First-principles data

compound & symmetry & method & shear modulus [GPa] & Young's modulus [GPa] \\
\hline
Ag1 Al4 Ba1 Si2 & #166 & DFT-r2SCAN & 39 & 97 \\
Er2 Os1 Pd1 & #225 & DFT-r2SCAN & 51 & 135 \\
oP10-CrB$_{4}$ & - & DFT-r2SCAN & 281 & 632 \\
Gd2YMg2Si3O11N & I-4 & DFT-r2SCAN & 94 & 237 \\